Ga2SnGeO7 (space group Cm) was studied in DFT-PBEsol (remark: doubtful), where its directionally averaged hole effective mass (harmonic mean) equals 3.184 m_e.